Compound & System & Theory & Remark & Decadic logarithm of the barrier-crossing frequency per vacant site in s⁻¹ from the gas at 1 Torr and 25 °C & Decadic logarithm of the barrier-crossing frequency per vacant site in s⁻¹ from the gas at 1 Torr and 250 °C & Decadic logarithm of the barrier-crossing frequency per vacant site in s⁻¹ from the gas at 1 Torr and 600 °C & log10 of the elementary-step rate constant in s⁻¹ from the adsorbed state at T = 25 °C & log10 of the elementary-step rate constant in s⁻¹ from the adsorbed state at T = 250 °C & log10 of the elementary-step rate constant in s⁻¹ from the adsorbed state at T = 600 °C \\
\hline
Ge(110) with a monolayer of H (one on each outermost Ge atom) & etch step (*Ge)(*GeH)2Ge(NH2) + H2O(g) → (*Ge)(*GeH)Ge(NH2)(OH) + *GeH2 (H2O breaking the Ge-Ge chain bond), 1.36 nm² surface cell & transition-state theory on HSE06-D3(BJ)//r2SCAN+rVV10 with a ωB97M-V cluster correction & r2SCAN+rVV10 missed its lab check on barriers & -32.0 & -17.6 & -9.9 & -27.5 & -11.2 & -2.5 \\